Simulation summary

| Compound | Symmetry | System | Functional | Remark | Calculated direct gap E_g,dir [eV] |
|---|---|---|---|---|---|
| Ga2TeS | R3m, No. 160 | atomically thin sheet, 4 layers | r2SCAN+D3(BJ) | doubtful: the gap is so narrow that the bands may be crossed or inverted | 0.030 |